r2SCAN+rVV10 predicts that LaBN2 (space group No. 2) has a ΔEf of -1.62 eV atom⁻¹.